Computed values

an intermediate of the gas-phase ligand exchange Ni(acac)2 + Al(CH3)3 → Ni(acac)(CH3) + Al(acac)(CH3)2, triplet, with both the old and the new bonds; acac: acetylacetonate; PBE0-D3(BJ)//ωB97X-D3(BJ) (remark: not checked against measurements; a ground state's spin is unsure); H − H(separated reactants) at 298 K: -111.3 kJ/mol
product complex of the gas-phase protolysis Nb((CH3)3CN)(N(CH3)2)3 + (CH3)2NNH2 → Nb(CH3N(CH3)NH)((CH3)3CN)(N(CH3)2)2 + HN(CH3)2, singlet spin state; r2SCAN-D4//ωB97X-D3(BJ) (remark: not checked against measurements); H − H(separated reactants) at 298 K: -59.8 kJ/mol
precursor complex for the gas-phase PtCl2(CO)2 + SiHCl → Pt(SiHCl2)Cl(CO)2 insertion, singlet spin state; ωB97M-V//ωB97X-D3(BJ) (remark: not checked against measurements); H − H(separated reactants) at 298 K: -53.2 kJ/mol
the reactant complex of the gas-phase ligand exchange Ir(hfac)(CO)2 + BH3 → IrH(CO)2 + BH2OC(CF3)(CHC(CF3)(O)), singlet; hfac: hexafluoroacetylacetonate; r2SCAN-D4//ωB97X-D3(BJ) (remark: not checked against measurements); H − H(separated reactants) at 298 K: -58.5 kJ/mol
product complex (PC) for the ligand exchange RhH2Cl(g) + SiH4(g) → RhH3(g) + SiH3Cl(g), singlet spin state; r2SCAN-D4//ωB97X-D3(BJ) (remark: not checked against measurements); H − H(separated reactants) at 298 K: -171.9 kJ/mol
entrance-channel complex of the gas-phase Nb(CH3O)5 + HCOOH → Nb(CH3O)4(HCOO) + CH3OH protolysis, singlet spin state; PW6B95-D3(BJ)//ωB97X-D3(BJ) (remark: not checked against measurements); H − H(separated reactants) at 298 K: -34.6 kJ/mol
entrance-channel complex of the gas-phase Si(OCH3)2(OH)2 + H2O → Si(OCH3)(OH)3 + CH3OH protolysis, singlet spin state; PBE0-D3(BJ)//ωB97X-D3(BJ) (remark: not checked against measurements); H − H(separated reactants) at 298 K: -32.2 kJ/mol
the reactant complex of the gas-phase abstraction Al(CH3CH(CH3)O)(CH3)2 + Br → Al(CH3CH(CH3)O)(CH2)(CH3) + HBr, doublet; ωB97M-V//ωB97X-D3(BJ) (remark: not checked against measurements); H − H(separated reactants) at 298 K: -114.9 kJ/mol
entrance-channel complex of the gas-phase RhCl2I + HI → RhClI2 + HCl protolysis, 2S+1 = 3; PW6B95-D3(BJ)//ωB97X-D3(BJ) (remark: not checked against measurements); H − H(separated reactants) at 298 K: -55.2 kJ/mol
pre-reactive complex for gas-phase ligand exchange between SnCl2 and In(CH3)3 to form Sn(CH3)Cl and In(CH3)2Cl, singlet spin state; PW6B95-D3(BJ)//ωB97X-D3(BJ) (remark: not checked against measurements); H − H(separated reactants) at 298 K: -16.0 kJ/mol
product complex of the gas-phase protolysis Ru(MeCp)2 + HCl → Ru(MeCp)Cl + MeCpH, singlet; MeCpH: 1-methylcyclopentadiene; ωB97M-V//ωB97X-D3(BJ) (remark: not checked against measurements); H − H(separated reactants) at 298 K: 46.6 kJ/mol
product complex of the gas-phase protolysis ScCp2Cl + HI → ScCpClI + CpH, singlet spin state; PBE0-D3(BJ)//ωB97X-D3(BJ) (remark: not checked against measurements); H − H(separated reactants) at 298 K: -66.4 kJ/mol
the product complex of the gas-phase protolysis InCp + HBr → InBr + CpH, singlet; PW6B95-D3(BJ)//ωB97X-D3(BJ) (remark: not checked against measurements); H − H(separated reactants) at 298 K: -73.7 kJ/mol
entrance-channel complex of the gas-phase Al(C2H5)2(NH2) + NH3 → Al(C2H5)(NH2)2 + C2H6 protolysis, singlet spin state; r2SCAN-D4//ωB97X-D3(BJ) (remark: not checked against measurements); H − H(separated reactants) at 298 K: -85.4 kJ/mol
reactant complex (RC) of the oxidative addition Mo(CO)5(g) + HBr(g) → MoHBr(CO)5(g), singlet spin state; r2SCAN-D4//ωB97X-D3(BJ) (remark: not checked against measurements); H − H(separated reactants) at 298 K: -58.4 kJ/mol
product complex (PC) for the ligand exchange MoBr4(g) + Al(CH3)3(g) → Mo(CH3)Br3(g) + Al(CH3)2Br(g), 2S+1 = 3; PBE0-D3(BJ)//ωB97X-D3(BJ) (remark: not checked against measurements); H − H(separated reactants) at 298 K: -131.8 kJ/mol